DFT results

silicon (Si), As–Pt complex (AsSi–PtSi), net charge +1 e by DFT-r2SCAN (remark: such values missed their lab check; one k-point can split like atoms by about 0.3 eV; the frozen core may make Si's shifts 10 to 20% too large) -> initial-state Si 2p binding-energy shift from the perfect crystal (mean over 5 atoms 3.0 Å from the defect's centre) 0.63 eV, initial-state Si 2p binding-energy shift from the perfect crystal (one atom 3.1 Å from the defect's centre) 0.49 eV, initial-state Si 2p binding-energy shift from the perfect crystal (mean over 3 atoms 4.0 Å from the defect's centre, the lower in value of 2 sorts there) 0.31 eV, initial-state Si 2p binding-energy shift from the perfect crystal (mean over 2 atoms 4.0 Å from the defect's centre, the higher in value of 2 sorts there) 0.34 eV, initial-state Si 2p binding-energy shift from the perfect crystal (mean over 3 atoms 4.8 Å from the defect's centre) 0.17 eV
4H-SiC (P63mc), vacancy of Si next to interstitial H, 4H polytype, charge -3, on the Si site with 4 C at 1.88 to 1.89 Å by DFT-r2SCAN (remark: such values missed their lab check; the frozen core may make Si's shifts 10 to 20% too large) -> initial-state Si 2p binding-energy shift from the perfect crystal (mean over 3 atoms 2.7 Å from the defect's centre) -1.11 eV, initial-state Si 2p binding-energy shift from the perfect crystal (mean over 3 atoms 3.1 Å from the defect's centre, the lower in value of 2 sorts there) -1.55 eV, initial-state Si 2p binding-energy shift from the perfect crystal (mean over 2 atoms 3.1 Å from the defect's centre, the higher in value of 2 sorts there) -1.48 eV, initial-state Si 2p binding-energy shift from the perfect crystal (mean over 3 atoms 3.4 Å from the defect's centre) -1.51 eV
α-quartz silica, F–Ge complex (FO–GeSi), net charge -1 e by DFT-r2SCAN (remark: such values missed their lab check; the frozen core may make Si's shifts 10 to 20% too large) -> initial-state Si 2p binding-energy shift from the perfect crystal (one atom 1.5 Å from the defect's centre) -0.72 eV, initial-state Si 2p binding-energy shift from the perfect crystal (one atom 3.5 Å from the defect's centre) -0.69 eV, initial-state Si 2p binding-energy shift from the perfect crystal (one atom 3.6 Å from the defect's centre) -0.88 eV, initial-state Si 2p binding-energy shift from the perfect crystal (one atom 3.7 Å from the defect's centre) -1.01 eV, initial-state Si 2p binding-energy shift from the perfect crystal (one atom 3.9 Å from the defect's centre) -0.65 eV, initial-state Si 2p binding-energy shift from the perfect crystal (one atom 4.1 Å from the defect's centre) -1.05 eV